## 3C-SiC (F-43m, cubic), Hf_C, charge +2, Hf relaxed off the site, like an interstitial beside a vacancy, no free-carrier scattering, 1e20 defects/cm³
PBEsol (partly with r2SCAN force constants) + T-matrix and Boltzmann transport results
remark: the same calculation in r2SCAN missed its lab check on dopants that give free carriers; the defect's scattering is probably a little low; may not be converged in the phonon mesh; from a small supercell, whose images affect the defect strongly
lattice thermal conductivity at 300 K (free paths limited by boundaries to 20 nm): 22.5 W/(m K)
lattice thermal conductivity at 300 K (free paths limited by boundaries to 100 nm): 38.3 W/(m K)
lattice thermal conductivity at 300 K (free paths limited by boundaries to 1000 nm): 52.1 W/(m K)

## GaInZnO₄ (R3m, rhombohedral), Na_In, ordered model, charge -2, no free-carrier scattering, averaged over directions
PBEsol (partly with r2SCAN force constants) + T-matrix and Boltzmann transport results
remark: the same calculation in r2SCAN missed its lab check on dopants that give free carriers; the defect's scattering is probably a little low; the change in the bonds probably reaches beyond the atoms calculated; the real, disordered material conducts heat much less well
lattice thermal conductivity at 300 K (1e17 defects/cm³): 23.2 W/(m K)
lattice thermal conductivity at 300 K (1e18 defects/cm³): 23.2 W/(m K)
lattice thermal conductivity at 300 K (1e19 defects/cm³): 22.8 W/(m K)
lattice thermal conductivity at 300 K (1e20 defects/cm³): 19.8 W/(m K)
lattice thermal conductivity at 300 K (1e21 defects/cm³): 11.4 W/(m K)